When a surface O atom (bonded to H and 2 Al, and to Al of the adsorbate; donating an H bond to O; 0.2 Å above the adsorbate-free surface's top heavy atom) beside the adsorbed product of the step O-H* + AlMe3 → O-AlMe2* + CH4 on (0001)-oriented α-Al2O3 with its surface hydroxylated to 15.3 bridging OH per nm² (coverage 0.73 per nm²) is calculated with r2SCAN on r2SCAN+rVV10 geometries (remark: the product may have lower forms), the Bader charge of O (ground state) is -1.54 e and the Bader charge of O (with the core hole, counting its charge) is -0.94 e.

When a surface O atom (bonded to Si, and to Sb of the adsorbate; 0.4 Å below the adsorbate-free surface's top heavy atom) beside the adsorbed product of the step O-H* + SbBr3 → O-SbBr2* + HBr on (101)-oriented α-cristobalite SiO2 with a single-silanol surface concentration of 4.9 × 10¹⁴ cm⁻² (coverage 0.61 per nm²) is calculated with r2SCAN on r2SCAN+rVV10 geometries (remark: the product may have lower forms; less sure, as electrons probably drifted into a level that the hole pulls down), the Bader charge of O (with the core hole, counting its charge) is -0.86 e.

When a surface O atom (bonded to Hf, and to Mo of the adsorbate; 2.5 Å below the adsorbate-free surface's top heavy atom) beside intact adsorbed MoF6 on amorphous HfO2 bearing 6.7 fluorine atoms per square nanometer (coverage 0.84 per nm²) is calculated with r2SCAN on r2SCAN+rVV10 geometries (remark: one small patch, and a learned potential made the glass; the surface is metastable, as it has a lower form; a bond of the surface opens; less sure, as electrons probably drifted into a level that the hole pulls down), the Bader charge of O (with the core hole, counting its charge) is -0.64 e.